low quartz (silicon dioxide), N_O-F_i associate, charge -1, spin 1/2, about C1 symmetry, nucleus: Si with 3 O at 1.62 to 1.63 Å and 1 N at 1.69 Å, 1.69 Å from the atom with the most spin by HSE (remark: the isotropic part lacks core polarization) => isotropic ²⁹Si hyperfine coupling a 31.4 MHz, axial ²⁹Si hyperfine coupling b (A∥ = a + 2b) -2.99 MHz
β-silicon nitride, Au_Si defect, charge 0, spin 1/2, about C1 symmetry, nucleus: Si with 4 N at 1.69 to 1.74 Å, 1.69 Å from the atom with the most spin, the higher in isotropic coupling's size of 2 such by r2SCAN on HSE06 geometries (remark: the ground state is unsure; the isotropic part lacks core polarization) => isotropic ²⁹Si hyperfine coupling a 13.9 MHz, axial ²⁹Si hyperfine coupling b (A∥ = a + 2b) -1.24 MHz
silicon-I, Pt_Si-O_i associate, charge -1, spin 1/2, about Cs symmetry, nucleus: Si with 4 Si at 2.32 to 2.37 Å, 3.86 Å from the atom with the most spin, mean of 2 alike by PBEsol on HSE06 geometries (remark: not a gapped ground state in this method; sensitive to the k-mesh; the isotropic part lacks core polarization) => isotropic ²⁹Si hyperfine coupling a -17.7 MHz, axial ²⁹Si hyperfine coupling b (A∥ = a + 2b) -1.48 MHz
4H-SiC in P63mc, C on Si's site next to interstitial H, 4H polytype, charge 0, spin 1/2, on the hexagonal site of Si, about Cs symmetry, nucleus: Si with 4 C at 1.88 to 1.90 Å, 2.62 Å from the atom with the most spin, mean of 2 alike by DD-PBE0 on HSE06 geometries (remark: the isotropic part lacks core polarization) => isotropic ²⁹Si hyperfine coupling a -60.8 MHz, axial ²⁹Si hyperfine coupling b (A∥ = a + 2b) -3.41 MHz
sinoite (disilicon dinitride oxide), O_N defect, charge -2, spin 1/2, about C1 symmetry, nucleus: Si with 1 O at 1.71 Å and 2 N at 1.78 to 1.82 Å, 2.58 Å from the atom with the most spin by DD-PBE0 on HSE06 geometries (remark: this charge is never the stable one; the isotropic part lacks core polarization) => isotropic ²⁹Si hyperfine coupling a 133 MHz, axial ²⁹Si hyperfine coupling b (A∥ = a + 2b) -17.1 MHz
zinc-blende SiGe in F-43m, B_i defect, an ordered alloy, charge 0, spin 1/2, about Cs symmetry, nucleus: Si with 4 Ge at 2.32 to 2.41 Å, 2.32 Å from the atom with the most spin, mean of 2 alike by PBEsol on HSE06 geometries (remark: this charge is never the stable one; the isotropic part lacks core polarization) => isotropic ²⁹Si hyperfine coupling a -21.3 MHz, axial ²⁹Si hyperfine coupling b (A∥ = a + 2b) -1.88 MHz